1. MoReS4, nanosheet, +1.6% in-plane biaxial strain: DFT-PBEsol (remark: doubtful: the average over energy may be far from the value at the Fermi level itself, and can even change the other way) density of states within about 0.2 eV of the Fermi energy 0.586 states/eV per atom